Simulation summary

compound & symmetry & system & theory & remark & result \\
\hline
α-germanium & - & N$_{Ge}$–Al$_{Ge}$ pair, at the measured lattice, charge -2, Cs symmetry, local vibrational mode: the 2nd highest of 5 & r2SCAN meta-GGA & the cell may be too small & isotope shift of the harmonic wavenumber (¹⁵N in place of ¹⁴N at the defect's N) -18.3 cm-1 \\
sapphire (alumina) & - & C$_{O}$–C$_{Al}$ pair, charge 0, C1 symmetry, local vibrational mode: the highest of 3, shared by the defect's C and C & r2SCAN meta-GGA & its lab check passed, but had no case like this & isotope shift of the harmonic wavenumber (¹³C in place of ¹²C at both of the defect's C) -58.5 cm-1 \\
cubic indium oxide & - & Si$_{In}$–Al$_{In}$ pair, charge +1, C1 symmetry, local vibrational mode: the 2nd highest of 8 found about its light atoms, mainly a stretch of O-Si & r2SCAN meta-GGA & its lab check passed, but had no case like this; the structure may be metastable in r2SCAN; the defect has a further local mode, which wasn't calculated & isotope shift of the harmonic wavenumber (³⁰Si in place of ²⁸Si at the defect's Si) -5.3 cm-1 \\
3C-silicon carbide & - & B$_{Si}$–B$_{Si}$ pair, 3C polytype, charge 0, Cs symmetry, local vibrational mode: the 2nd highest of 4, mostly of atoms other than the defect's B and B, in a phonon gap & r2SCAN meta-GGA & its lab check passed, but had no case like this & isotope shift of the harmonic wavenumber (¹⁰B in place of ¹¹B at both of the defect's B) 0.8 cm-1 \\
zinc-blende indium phosphide & - & P$_{In}$–Mg$_{In}$ pair, charge 0, C1 symmetry, local vibrational mode: the 11th highest of 12 found about its light atoms, in a phonon gap & r2SCAN meta-GGA & its lab check passed, but had no case like this; further local modes may be missing & isotope shift of the harmonic wavenumber (²⁶Mg in place of ²⁴Mg at the defect's Mg) -1.3 cm-1 \\
HfZrO4 & Pc & interstitial H next to interstitial H, polar orthorhombic phase, Hf and Zr in alternate (001) planes, charge -2, C1 symmetry, local vibrational mode: the highest of 6 & r2SCAN meta-GGA & - & isotope shift of the harmonic wavenumber (D in place of H at both of the defect's H) -477.5 cm-1; harmonic H/D wavenumber ratio (D in place of H at both of the defect's H) 1.400 \\
α-gallium nitride & - & Be$_{i}$–B$_{Ga}$ pair, charge +2, Cs symmetry, local vibrational mode: the 10th highest of 13, in a phonon gap & r2SCAN meta-GGA & its lab check passed, but had no case like this & isotope shift of the harmonic wavenumber (¹⁰B in place of ¹¹B at the defect's B) 1.1 cm-1 \\
wurtzite aluminum nitride & P6$_{3}$mc & Ca$_{Al}$–B$_{Al}$ pair, charge 0, Cs symmetry, local vibrational mode: the 2nd highest of 2 & r2SCAN meta-GGA & may lie within the host's longitudinal optical band & isotope shift of the harmonic wavenumber (¹⁰B in place of ¹¹B at the defect's B) 23.6 cm-1 \\